First-principles data

Calculations on a single bismuth adatom at the B-type step edge, with its triangular microfacet, on zinc (0001) with transition-state theory on RPBE with r2SCAN+rVV10's prefactor (remark: the same calculation in r2SCAN+rVV10 missed its lab check on barriers; the adatom is metastable, as it's lower once it enters or rearranges the surface; only a scale, as the barrier is under 3 kT) yield a rate per path of hopping on the terrace (25 °C) of 1.5e+11 s⁻¹, a rate per path of hopping on the terrace (100 °C) of 2.3e+11 s⁻¹, a rate per path of hopping on the terrace (250 °C) of 3.8e+11 s⁻¹ and a rate per path of hopping on the terrace (400 °C) of 5e+11 s⁻¹.